Computed values

compound & symmetry & system & functional & remark & surface energy [J m-2] \\
\hline
rhombohedral InRh$_2$Ba(11$\bar{2}$0) & #166 & 11.5 Å film & optB86b-vdW & doubtful: it includes the strain energy of another functional's geometry & 1.09 \\